First-principles data

bare Si(111), with adatoms and rest atoms (2×2), recoil ejection of Si from the surface, kick along the outward normal to the Si atom, which has 3 Si-Si bonds to the surface and lies 0.70 Å below the highest atom, 1.54 nm² cell at 0 K by r²SCAN+rVV10 on r²SCAN geometries (remark: the same calculation in r2SCAN missed its lab check on differences between elements' cohesive energies) → ΔE for removal of neutral Si to infinity (all atoms frozen) 6.69 eV
α-cristobalite SiO2(101) with 4.9 Cl per nm², recoil ejection of O from the surface, kick along the outward normal to the O atom, which has 2 O-Si bonds to the surface and lies 1.87 Å below the highest atom, 1.63 nm² cell at 0 K by RPBE on r²SCAN geometries (remark: not checked against measurements) → ΔE for removal of neutral O to infinity (all atoms frozen) 8.63 eV
(100) face of Si0.5Ge0.5 with a dimer reconstruction of 2×1 periodicity and one chemisorbed hydrogen per dimer atom, recoil ejection of GeH from the surface, kick 25° from the outward normal at a random open azimuth to the group GeH as a whole, which has 2 Ge-Ge and 1 Ge-Si bonds to the surface and whose Ge lies 1.45 Å below the highest atom, 1.22 nm² cell at 0 K by r²SCAN+rVV10 on r²SCAN geometries (remark: not checked against measurements) → ΔE for removal of neutral GeH to infinity (all atoms frozen) 6.19 eV
rearranged form of bare β-Si3N4(0001), recoil ejection of N from the surface, kick 50° from the outward normal at a random open azimuth to the N atom, which has 2 N-Si bonds to the surface and is outermost, 1.50 nm² cell at 0 K by DFT-r2SCAN (remark: not checked against measurements) → ΔE for removal of neutral N to infinity (all atoms frozen) 7.46 eV
(10-10) face of AlN with no adsorbed species, recoil ejection of N from the surface, kick 25° from the outward normal at a random open azimuth to the N atom, which has 3 N-Al bonds to the surface and is outermost, 0.93 nm² cell at 0 K by DFT-r2SCAN (remark: not checked against measurements) → ΔE for removal of neutral N to infinity (all atoms frozen) 8.98 eV
initially bare Cu(111), then modified (added Br: 9.1 per nm²), recoil ejection of Br from the surface, kick along the outward normal to the Br atom, which has 1 Br-Cu bond to the surface and is outermost, 0.66 nm² cell at 0 K by r²SCAN+rVV10 on r²SCAN geometries (remark: the same calculation in r2SCAN missed its lab check on differences between elements' cohesive energies) → ΔE for removal of neutral Br to infinity (all atoms frozen) 2.49 eV
clean (-111) surface of monoclinic ZrO2, recoil ejection of O from the surface, kick along the outward normal to the O atom, which has 2 O-Zr bonds to the surface and is outermost, 1.33 nm² cell at 0 K by RPBE on r²SCAN geometries (remark: not checked against measurements) → ΔE for removal of neutral O to infinity (all atoms frozen) 8.94 eV
initially bare TiN(100), then modified (N replaced by O: 2.8 per nm²), recoil ejection of O from the surface, kick along the outward normal to the O atom, which has 5 O-Ti bonds to the surface and lies 0.14 Å below the highest atom, 0.71 nm² cell at 0 K by RPBE on r²SCAN geometries (remark: not checked against measurements) → ΔE for removal of neutral O to infinity (all atoms frozen) 7.38 eV
pristine Ru(0001) after an uptake of 4.0 Cl atoms nm⁻², recoil ejection of Cl from the surface, kick along the outward normal to the Cl atom, which has 3 Cl-Ru bonds to the surface and is outermost, 0.76 nm² cell at 0 K by PBEsol on r²SCAN geometries (remark: the same calculation in r2SCAN missed its lab check on differences between elements' cohesive energies) → ΔE for removal of neutral Cl to infinity (all atoms frozen) 4.28 eV
pristine W(110) after an uptake of 4.7 F atoms nm⁻², recoil ejection of F from the surface, kick along the outward normal to the F atom, which has 2 F-W bonds to the surface and is outermost, 0.85 nm² cell at 0 K by PBEsol on r²SCAN geometries (remark: the same calculation in r2SCAN missed its lab check on differences between elements' cohesive energies) → ΔE for removal of neutral F to infinity (all atoms frozen) 5.72 eV
hydroxylated monoclinic HfO2(-111), with 2.3 terminal OH and 2.3 bridging OH per nm², then modified (OH replaced by Cl: 3.1 per nm²), recoil ejection of Cl from the surface, kick along the outward normal to the Cl atom, which has 2 Cl-Hf bonds to the surface and lies 0.28 Å below the highest atom, 1.31 nm² cell at 0 K by r²SCAN+rVV10 on r²SCAN geometries (remark: not checked against measurements) → ΔE for removal of neutral Cl to infinity (all atoms frozen) 5.84 eV
bare Ge(100) p(2x2) slab with tilted dimers, recoil ejection of Ge from the surface, kick along the outward normal to the Ge atom, which has 3 Ge-Ge bonds to the surface and is outermost, 1.28 nm² cell at 0 K by r²SCAN+rVV10 on r²SCAN geometries (remark: the same calculation in r2SCAN missed its lab check on differences between elements' cohesive energies) → ΔE for removal of neutral Ge to infinity (all atoms frozen) 5.29 eV
bare rutile SnO2(110), recoil ejection of O from the surface, kick along the outward normal to the O atom, which has 2 O-Sn bonds to the surface and is outermost, 1.29 nm² cell at 0 K by PBEsol on r²SCAN geometries (remark: not checked against measurements; not converged with the k-mesh) → ΔE for removal of neutral O to infinity (all atoms frozen) 5.63 eV